compound, functional, shortest bond from adsorbate Ti to surface N [Å], shortest bond from adsorbate Ti to surface Ti [Å], shortest bond from adsorbate Br to surface Ti [Å], Ti-Br bond length within the adsorbate [Å]
adsorbed TiBr on N/Ti-terminated TiN(100), rev-vdW-DF2, 1.86, 2.89, 2.89, 2.48